Q: What does N12 give for an AsCuZr4(101) slab [No. 124] (film thickness 8.3 Å)?
A: The work function is 3.25 eV.

Task: estimate the DFT-LDA result for a Cu4Ni4Pd(110) slab [No. 139] (film thickness 10.7 Å).
Answer: work function 5.23 eV

Task: estimate the r²SCAN+SOC result for a BaCu2In(11-20) slab [No. 166] (film thickness 4.5 Å).
Answer: work function 3.03 eV

Q: What does DFT (PBEsol) give for a Hf2MoPd(110) slab [No. 123] (film thickness 9.3 Å)?
A: The work function is 4.35 eV.

Task: estimate the DFT (PBEsol) result for a CuGe2Mg3Sc3(10-10) slab [No. 189] (film thickness 6.0 Å).
Answer: work function 3.44 eV

Q: What does r²SCAN+rVV10 give for an Al2Nb2Ti3(10-11) slab [No. 166] (film thickness 7.6 Å)?
A: The work function is 3.67 eV.

Q: What does GAM give for an AgInSn(110) slab [No. 216] (film thickness 7.0 Å)?
A: The work function is 4.06 eV.

Q: What does HSE06 hybrid DFT give for a Mg2Pt3Ta(110) slab [No. 123] (film thickness 8.1 Å)?
A: The work function is 4.45 eV.

Q: What does HSE06 hybrid DFT give for a Ru5Sc4Zr(110) slab [No. 123] (film thickness 4.5 Å)?
A: The work function is 3.83 eV.

Q: What does r2SCAN meta-GGA give for a Mo8Ti(010) slab [No. 12] (film thickness 8.8 Å)?
A: The work function is 4.53 eV.

Q: What does DFT-LDA give for a CaRhSn2(001) slab [No. 63] (film thickness 7.5 Å)?
A: The work function is 3.94 eV.

Q: What does r2SCAN meta-GGA give for a Ga3Ge2Sc3Zn(10-10) slab [No. 189] (film thickness 17.6 Å)?
A: The work function is 3.44 eV.

Q: What does optB88-vdW give for the (0001) surface of Co2Sn3 [P63/mmc] (18.9 Å film)?
A: The work function is 4.18 eV.

Q: What does DFT (PBEsol) give for a (110)-oriented film of Cu2MnRb2Te4 (approximately 8 Å thick, indexed in the ordered unit cell, with Se on the outermost Te sites)?
A: The work function is 4.07 eV.

Q: What does DFT-LDA give for an Ir2NiO6(100) slab [No. 136] (film thickness 6.6 Å) (remark: doubtful)?
A: The work function is 6.44 eV.

Q: What does optPBE-vdW give for a two-dimensional structure of BBe2H3O5 [No. 1] (N = 2 layers) (remark: doubtful)?
A: The work function is 2.54 eV.

Task: estimate the r2SCAN meta-GGA result for a CaCoGe2Ni(100) slab [No. 119] (film thickness 4.0 Å).
Answer: work function 3.93 eV

Task: estimate the r2SCAN meta-GGA result for a BaCuSi(100) slab [No. 129] (film thickness 6.2 Å).
Answer: work function 2.14 eV

Task: estimate the HSE06 hybrid DFT result for a BiCa2Pd2(010) slab [No. 15] (film thickness 11.3 Å).
Answer: work function 3.55 eV

Task: estimate the WC result for a CN3Ti2Zr2(11-20) slab [No. 160] (film thickness 7.8 Å).
Answer: work function 2.73 eV

Task: estimate the HSE06 hybrid DFT result for the (001) surface of CrPd2Au6 [C2/m] (12.1 Å film) (remark: not the ground state).
Answer: work function 5.07 eV

Task: estimate the DFT (PBEsol) result for a (101)-oriented film of La3N6Ta2 (~12 Å thick).
Answer: work function 2.69 eV

Q: What does DFT (PBEsol) give for a (110)-oriented film of NiSc (approximately 9 Å thick, with Pd on the outermost Ni sites)?
A: The work function is 3.72 eV.

Task: estimate the DFT (PBEsol) result for a CdGeS4Tl2(001) slab [No. 121] (film thickness 16.2 Å).
Answer: work function 5.41 eV

Q: What does TM give for a Ca3Ga2Pt4(010) slab [No. 12] (film thickness 8.5 Å)?
A: The work function is 3.74 eV.

Task: estimate the HSE06 hybrid DFT result for a BFe2(100) slab [No. 140] (film thickness 10.0 Å) (remark: doubtful).
Answer: work function 3.29 eV
Experiment gives BFe2 (I4/mcm) a work function of 3.3 eV.

Q: What does DFT (PBEsol) give for the (110) surface of PdZn5 [Amm2] (5.8 Å film)?
A: The work function is 4.23 eV.

Q: What does HSE06 hybrid DFT give for a two-dimensional structure of MnTe2 [No. 164] (N = 3 layers)?
A: The work function is 5.12 eV.

Q: What does DFT (PBEsol) give for the (110) surface of ZrAuZn2 [Fm-3m] (6.7 Å film)?
A: The work function is 4.29 eV.

Task: estimate the HSE06 hybrid DFT result for a Co2LaRu(11-20) slab [No. 160] (film thickness 8.3 Å).
Answer: work function 3.32 eV

Task: estimate the DFT (PBEsol) result for a (100) film of MgLaIrGe2 (about 12 Å thick, with Y for the outermost La).
Answer: work function 3.94 eV

Q: What does r2SCAN meta-GGA give for a Hg-for-In substitution (Hg_In) (4-fold site) in a sheet of In2S4Zn (site fraction 1/8) (remark: doubtful)?
A: The work function is 5.91 eV.